{"compound": "crystalline Si₃Ge (P-4m2) with 7.5×10²⁰ cm⁻³ of Tl impurities at 2.08% Si-site occupancy", "system": "ordered alloy, periodic array of neutral dopants, site beside 2 Si and 2 Ge, at the undoped r2SCAN lattice, site symmetry mm2, no spin-orbit coupling", "method": "LAK on r2SCAN geometries", "remark": "the same calculation in HSE06 missed its lab check; another form is close in energy, and other methods may prefer it; the band is ill-defined at some k-points; the mass is rough, as the band is strongly mixed", "free-hole optical mass m_opt [m_e]": 0.383, "unscreened Drude plasma energy [eV]": 1.65}
{"compound": "heavily doped GaP (F-43m) with 3.12% substitution of Ga by Cd ([Cd] = 7.7×10²⁰ cm⁻³)", "system": "periodic array of neutral dopants, at the undoped r2SCAN lattice, no spin-orbit coupling", "method": "LAK on r2SCAN geometries", "remark": "the same calculation in HSE06 missed its lab check", "free-hole optical mass m_opt [m_e]": 0.510, "unscreened Drude plasma energy [eV]": 1.44}
{"compound": "P-4m2 phase of InAlP₂ in which beryllium substitutes for 12.5% of the indium atoms (1.4×10²¹ dopants per cm³)", "system": "ordered alloy, periodic array of neutral dopants, at the undoped r2SCAN lattice, no spin-orbit coupling", "method": "TASK on r2SCAN geometries", "remark": "the same calculation in HSE06 missed its lab check", "free-hole optical mass m_opt [m_e]": 0.672, "unscreened Drude plasma energy [eV]": 1.67}
{"compound": "GaAs (F-43m) with Sn on 6.25% of the As sites (1.4×10²¹ cm⁻³)", "system": "periodic array of neutral dopants, at the undoped r2SCAN lattice, no spin-orbit coupling", "method": "r2SCAN", "remark": "the same calculation in HSE06 missed its lab check; the mass is rough, as the band is strongly mixed", "free-hole optical mass m_opt [m_e]": 0.425, "unscreened Drude plasma energy [eV]": 2.11}
{"compound": "crystalline InAlP₂ (P-4m2) with 6.8×10²⁰ cm⁻³ of Be impurities at 6.25% In-site occupancy", "system": "ordered alloy, periodic array of neutral dopants, at the undoped r2SCAN lattice, no spin-orbit coupling", "method": "HSE06 on r2SCAN geometries", "remark": "this method missed its lab check", "free-hole optical mass m_opt [m_e]": 0.623, "unscreened Drude plasma energy [eV]": 1.23}
{"compound": "Mo-site-doped 2H-MoS₂ (P63/mmc) with an atomic ratio Ta/(Mo + Ta) of 3.12% (5.8×10²⁰ cm⁻³)", "system": "bulk layered crystal, periodic array of neutral dopants, at the undoped r2SCAN+rVV10 lattice, no spin-orbit coupling", "method": "r2SCAN on r2SCAN+rVV10 geometries", "remark": "the same calculation in HSE06 missed its lab check", "free-hole optical mass m_opt [m_e]": 0.863, "unscreened Drude plasma energy [eV]": 0.960}
{"compound": "P-4m2 phase of GaAlAs₂ in which magnesium substitutes for 12.5% of the aluminum atoms (1.4×10²¹ dopants per cm³)", "system": "ordered alloy, periodic array of neutral dopants, at the undoped r2SCAN lattice, no spin-orbit coupling", "method": "TASK on r2SCAN geometries", "remark": "the same calculation in HSE06 missed its lab check", "free-hole optical mass m_opt [m_e]": 0.546, "unscreened Drude plasma energy [eV]": 1.86}
{"compound": "HfS2 (P-3m1) with N on 2.08% of the S sites (6.2×10²⁰ cm⁻³)", "system": "bulk layered crystal, periodic array of neutral dopants, at the undoped r2SCAN+rVV10 lattice, no spin-orbit coupling", "method": "HSE06 on r2SCAN+rVV10 geometries", "remark": "this method missed its lab check", "free-hole optical mass m_opt [m_e]": 0.833, "unscreened Drude plasma energy [eV]": 1.01}